Simulation summary

Ca2RuO4 (dicalcium ruthenate) (No. 64), ε_biax = +2% in the (001) plane, all other strains zero by PET-OMat-S (machine-learned potential) → energy relative to the unstrained cell 9.737 meV/atom, mean in-plane stress, positive in tension 5.837 GPa